DFT results

With r2SCAN+U, we obtain for Ni3 O8 P2 (R-3m, rhombohedral) a mean discharge potential against lithium with a lower cut-off of 1.5 V of 2.77 V, a gravimetric Li capacity (1.5 V lower cut-off) of 439 mAh/g, a volume expansion on discharge to 1.5 V vs. Li metal of 48 % and a proportion of total capacity available from complete Ni reduction of 100 %.